Within MACE-MPA-0+D3(BJ) (machine-learned potential), VAgLiKO4 in I-4 is found to have an alloy formation enthalpy from the I-42m parent compounds KAg2VO4 and KLi2VO4 of -14.39 meV/atom.